Simulation summary

Calculations on a free-standing 1.1 nm thick (111) film of Rh (Fm-3m) (5 atomic layers, with 8 O atoms/nm² adsorbed in an ordered layer on the top face, 300 K, current along [1-21]) with DFT-r2SCAN (remark: not checked against measurements; magnetic here, unlike the bulk, perhaps spuriously; functionals differ widely on its moments) yield a G_ball/W (ΔEF = -0.2 eV) of 22.7 G₀/nm, a G_ball/W (ΔEF = -0.1 eV) of 22.6 G₀/nm, a G_ball/W (ΔEF = +0.1 eV) of 21.5 G₀/nm and a G_ball/W (ΔEF = +0.2 eV) of 20.3 G₀/nm.